At the r²SCAN level, Y$_2$MoCrC$_3$ [Cm] shows a Cr quadrupolar coupling constant C$_Q$ (absolute value) of 4.74 MHz and a frequency of the uppermost Cr NQR line of 2.51 MHz.

According to r²SCAN, Ta$_4$NiIr [I422] has a Ni quadrupolar coupling constant C$_Q$ (absolute value) of 1.91 MHz and a frequency of the uppermost Ni NQR line of 0.954 MHz.

According to r²SCAN, Hf$_2$IrCu [P4/mmm] has a Cu quadrupolar coupling constant C$_Q$ (absolute value) of 13.8 MHz and a frequency of the uppermost Cu NQR line of 6.91 MHz.

At the r2SCAN+U+rVV10 level, RbBaCrCl$_6$ [P$\bar{3}$1c] shows a Ba quadrupolar coupling constant C$_Q$ (absolute value) of 55.7 MHz, a frequency of the uppermost Ba NQR line of 27.8 MHz, an EFG V$_{zz}$ (Cr) of -0.116 ×10²¹ V/m², a η of the EFG at Cr of 0.00, a Cr quadrupolar coupling constant C$_Q$ (absolute value) of 0.420 MHz and a frequency of the uppermost Cr NQR line of 0.210 MHz.

At the r2SCAN+U level, BaCu(CO$_3$)F$_2$ [P6$_3$/m] shows a Cu quadrupolar coupling constant C$_Q$ (absolute value) of 137 MHz, a frequency of the uppermost Cu NQR line of 68.4 MHz, an EFG V$_{zz}$ (C) of 3.06 ×10²¹ V/m², a η of the EFG at C of 0.00, an EFG V$_{zz}$ (O) of 11.6 ×10²¹ V/m² and a η of the EFG at O of 0.59.

According to r²SCAN, Pd$_3$AuSb$_6$Te$_2$ [R$\bar{3}$] has a Sb quadrupolar coupling constant C$_Q$ (absolute value) of 79.2 MHz, a frequency of the uppermost Sb NQR line of 21.1 MHz, an EFG V$_{zz}$ (Te) of 13.0 ×10²¹ V/m² and a η of the EFG at Te of 0.00.

At the r²SCAN level, Mn$_2$NiCuN [P4/mmm] shows a Cu quadrupolar coupling constant C$_Q$ (absolute value) of 3.36 MHz, a frequency of the uppermost Cu NQR line of 1.68 MHz, an EFG V$_{zz}$ (N) of 1.11 ×10²¹ V/m², a η of the EFG at N of 0.00, a N quadrupolar coupling constant C$_Q$ (absolute value) of 0.547 MHz and a frequency of the uppermost N NQR line of 0.411 MHz.

At the r²SCAN level, KH$_2$F$_3$ [C2/c] shows a H quadrupolar coupling constant C$_Q$ (absolute value) of 0.113 MHz and a frequency of the uppermost H NQR line of 0.086 MHz.

According to r2SCAN+rVV10, Mn2VSe6 [C2/m] has a V quadrupolar coupling constant C$_Q$ (absolute value) of 4.51 MHz and a frequency of the uppermost V NQR line of 0.938 MHz.

At the r²SCAN level, Ti$_2$Mn$_5$AlB$_2$ [P4/mbm] shows an Al quadrupolar coupling constant C$_Q$ (absolute value) of 1.29 MHz, a frequency of the uppermost Al NQR line of 0.388 MHz, an EFG V$_{zz}$ (B) of -0.52 ×10²¹ V/m², a η of the EFG at B of 0.12, a B quadrupolar coupling constant C$_Q$ (absolute value) of 0.512 MHz and a frequency of the uppermost B NQR line of 0.257 MHz.

At the r²SCAN level, Sc$_8$Ru$_2$Al [Imm2] shows an Al quadrupolar coupling constant C$_Q$ (absolute value) of 3.07 MHz and a frequency of the uppermost Al NQR line of 0.841 MHz.

At the r2SCAN+U level, BiMnCr2O8 [Cmmm] shows a Mn quadrupolar coupling constant C$_Q$ (absolute value) of 8.84 MHz, a frequency of the uppermost Mn NQR line of 2.59 MHz, an EFG V$_{zz}$ (Cr) of -2.82 ×10²¹ V/m², a η of the EFG at Cr of 0.01, a Cr quadrupolar coupling constant C$_Q$ (absolute value) of 10.2 MHz and a frequency of the uppermost Cr NQR line of 5.12 MHz.

At the r2SCAN+rVV10 level, Ba$_2$Ta$_2$S$_7$ [C2/m] shows a Ta quadrupolar coupling constant C$_Q$ (absolute value) of 952 MHz and a frequency of the uppermost Ta NQR line of 200 MHz.

At the r²SCAN level, TaCrSi$_4$ [C2/m] shows a Cr quadrupolar coupling constant C$_Q$ (absolute value) of 8.16 MHz and a frequency of the uppermost Cr NQR line of 4.39 MHz.

At the r2SCAN+rVV10 level, C$_{14}$H$_{16}$AlNS$_2$ [P$\bar{1}$] shows an Al quadrupolar coupling constant C$_Q$ (absolute value) of 23.7 MHz and a frequency of the uppermost Al NQR line of 7.07 MHz.

At the r2SCAN+rVV10 level, CsHgI [P$\bar{3}$m1] shows an I quadrupolar coupling constant C$_Q$ (absolute value) of 35.7 MHz and a frequency of the uppermost I NQR line of 10.7 MHz.

According to r2SCAN+rVV10, Rb$_2$KAg$_3$Bi$_2$ [R$\bar{3}$m] has a K quadrupolar coupling constant C$_Q$ (absolute value) of 0.276 MHz, a frequency of the uppermost K NQR line of 0.138 MHz, an EFG V$_{zz}$ (Ag) of -17.0 ×10²¹ V/m², a η of the EFG at Ag of 0.27, an EFG V$_{zz}$ (Bi) of 21.0 ×10²¹ V/m² and a η of the EFG at Bi of 0.00.

At the r²SCAN level, Zr$_2$PdCu [Amm2] shows a Cu quadrupolar coupling constant C$_Q$ (absolute value) of 21.2 MHz and a frequency of the uppermost Cu NQR line of 10.7 MHz.

At the r²SCAN level, La2PdO2 [I4/mmm] shows an O quadrupolar coupling constant C$_Q$ (absolute value) of 0.412 MHz and a frequency of the uppermost O NQR line of 0.124 MHz.

At the r²SCAN level, BaBe2N2 [I4/mcm] shows a Be quadrupolar coupling constant C$_Q$ (absolute value) of 1.61 MHz, a frequency of the uppermost Be NQR line of 0.805 MHz, an EFG V$_{zz}$ (N) of 3.39 ×10²¹ V/m², a η of the EFG at N of 0.45, a N quadrupolar coupling constant C$_Q$ (absolute value) of 1.68 MHz and a frequency of the uppermost N NQR line of 1.45 MHz.

According to r²SCAN, Hf$_4$CoGe [P4/mcc] has a Co quadrupolar coupling constant C$_Q$ (absolute value) of 15.0 MHz, a frequency of the uppermost Co NQR line of 3.21 MHz, an EFG V$_{zz}$ (Ge) of 13.4 ×10²¹ V/m², a η of the EFG at Ge of 0.00, a Ge quadrupolar coupling constant C$_Q$ (absolute value) of 63.7 MHz and a frequency of the uppermost Ge NQR line of 10.6 MHz.

At the r²SCAN level, ZrZn2 [P6/mmm] shows a Zn quadrupolar coupling constant C$_Q$ (absolute value) of 16.0 MHz and a frequency of the uppermost Zn NQR line of 4.80 MHz.

According to r2SCAN+rVV10, K8CaTe6 [I-42m] has a Ca quadrupolar coupling constant C$_Q$ (absolute value) of 2.46 MHz and a frequency of the uppermost Ca NQR line of 0.528 MHz.

According to r2SCAN+rVV10, ZrInBi [P4/nmm] has an In quadrupolar coupling constant C$_Q$ (absolute value) of 132 MHz, a frequency of the uppermost In NQR line of 22.0 MHz, an EFG V$_{zz}$ (Bi) of 15.0 ×10²¹ V/m², a η of the EFG at Bi of 0.00, a Bi quadrupolar coupling constant C$_Q$ (absolute value) of 153 MHz and a frequency of the uppermost Bi NQR line of 25.6 MHz.

At the r²SCAN level, LiCa$_3$RuO$_6$ [R$\bar{3}$c] shows a Ca quadrupolar coupling constant C$_Q$ (absolute value) of 1.57 MHz, a frequency of the uppermost Ca NQR line of 0.334 MHz, an EFG V$_{zz}$ (Ru) of -0.34 ×10²¹ V/m², a η of the EFG at Ru of 0.00, a Ru quadrupolar coupling constant C$_Q$ (absolute value) of 3.80 MHz and a frequency of the uppermost Ru NQR line of 1.14 MHz.

At the r²SCAN level, KNaCuCl$_3$ [Cmcm] shows a Na quadrupolar coupling constant C$_Q$ (absolute value) of 0.392 MHz, a frequency of the uppermost Na NQR line of 0.202 MHz, an EFG V$_{zz}$ (Cu) of -2.73 ×10²¹ V/m², a η of the EFG at Cu of 0.34, a Cu quadrupolar coupling constant C$_Q$ (absolute value) of 14.5 MHz and a frequency of the uppermost Cu NQR line of 7.39 MHz.

According to r²SCAN, Ba$_4$Zn$_6$F$_{19}$ [I23] has a Zn quadrupolar coupling constant C$_Q$ (absolute value) of 5.62 MHz and a frequency of the uppermost Zn NQR line of 1.62 MHz.

At the r²SCAN level, BaLa$_2$PtO$_5$ [P4/mbm] shows a La quadrupolar coupling constant C$_Q$ (absolute value) of 42.3 MHz and a frequency of the uppermost La NQR line of 8.99 MHz.

According to r²SCAN, NaSr$_3$IrO$_6$ [R$\bar{3}$c] has a Sr quadrupolar coupling constant C$_Q$ (absolute value) of 48.0 MHz, a frequency of the uppermost Sr NQR line of 7.88 MHz, an EFG V$_{zz}$ (O) of 9.14 ×10²¹ V/m², a η of the EFG at O of 0.43, an O quadrupolar coupling constant C$_Q$ (absolute value) of 5.66 MHz and a frequency of the uppermost O NQR line of 1.64 MHz.

According to r2SCAN+U, TlFeOsO$_6$ [P312] has an O quadrupolar coupling constant C$_Q$ (absolute value) of 3.59 MHz and a frequency of the uppermost O NQR line of 1.01 MHz.

At the r²SCAN level, BaRu$_2$Al$_9$ [P6/mmm] shows a Ru quadrupolar coupling constant C$_Q$ (absolute value) of 21.8 MHz and a frequency of the uppermost Ru NQR line of 6.55 MHz.

At the r2SCAN+U level, Ba$_2$CuMgCr$_2$F$_{14}$ [C2/c] shows a Cu quadrupolar coupling constant C$_Q$ (absolute value) of 121 MHz, a frequency of the uppermost Cu NQR line of 62.4 MHz, an EFG V$_{zz}$ (Mg) of 1.31 ×10²¹ V/m², a η of the EFG at Mg of 0.48, a Mg quadrupolar coupling constant C$_Q$ (absolute value) of 6.32 MHz and a frequency of the uppermost Mg NQR line of 1.82 MHz.